DFT results

r2SCAN meta-GGA gives Cs₄SiTe₄ (P-43m, cubic) a density of 4.09 g/cm³, an energy above competing phases of 71 meV/atom and a cohesive energy of 2.82 eV/atom.